| crystal | space group | case | method | length of the C–Sn bond at the defect center in a supercell of 64 lattice sites with single-k-point sampling [Å] |
|---|---|---|---|---|
| zinc-blende indium phosphide | F-43m, #216 | carbon-on-phosphorus substitution complexed with a tin-on-indium substitution, charge state 0, C_3v symmetry | HSE06 at r²SCAN's lattice | 2.196 |